DFT results

When Ti2Pd5 [P-1] is calculated with DFT-r2SCAN, the lattice parameter a is 4.697 Å, the unit-cell parameter b is 6.709 Å and the c is 7.200 Å.
We ran DFT (LDA) on a B substitutional on C in ZnBaCO$_{3}$F$_{2}$ [#176] (B doping level: 25%) and found that its cell spin magnetic moment is 0.995 Bohr magnetons and its largest single-site spin moment (m$_{max}$) is 0.162 Bohr magnetons.
We ran DFT-r2SCAN on TlLa$_{5}$Se$_{2}$S$_{2}$ [#8] and found that its E$_{f}$ is -2.0 eV/atom.
When the neutral Al vacancy in AlMg$_{3}$B$_{8}$ [#191] (48-atom host supercell) is calculated with LDA (VWN), the electronic density of states near the Fermi level (within about 0.4 eV) is 0.223 states/eV per atom.
When BaOsF6 [R-3m] is calculated with DFT-HSE06, the net magnetization is 0.2 μ_B/atom.
We ran DFT-PBEsol on a neutral Zn vacancy (site 4 of 4) in Mg2Zn4S3Se3 [Cm] (24-atom cell, from the pure elements) and found that its E$_{form}$ is 3.6 eV.
We ran rVV10 on the (0001) rhombohedral Ni$_{3}$Se$_{2}$ surface (19.0 Å thin film) and found that its vacuum work function is 5.3 eV.
When the (001) surface of TiO2 [Pnma] (18.1 Å film) is calculated with Buckingham (force field), the surface energy γ is 0.7 J/m2. Experimentally, TiO2 (rutile, P42/mnm) has a mean surface energy of 2.2 J/m² (surface enthalpy).